Calculated properties

| Crystal | Space group | Case | Method | Remark | ⁶⁷Zn isotropic hyperfine interaction A_iso [MHz] | ⁶⁷Zn anisotropic hyperfine constant b (A∥ = a + 2b) [MHz] |
|---|---|---|---|---|---|---|
| wurtzite ZnO | P63mc | Ga on Zn's site next to a vacancy of Zn, charge 0, spin 1/2, about C1 symmetry, nucleus: Zn with 4 O at 1.94 to 2.00 Å, 2.0 Å from the atom with the most spin | r2SCAN on HSE06 geometries | the isotropic part lacks core polarization | -18.8 | -2.15 |
| InGaZnO₄ (IGZO) | P2/m | defect pair of N incorporated on the O sublattice and Al incorporated on the Zn sublattice, Ga and Zn ordered in rows, charge +1, spin 1/2, on the O site with 2 Ga and 2 Zn at a mean 2.03 Å, about Cs symmetry, nucleus: Zn with 4 O at 1.93 to 2.03 Å, 2.55 Å from the atom with the most spin | PBEsol on HSE06 geometries | the isotropic part lacks core polarization | -12.2 | 3.20 |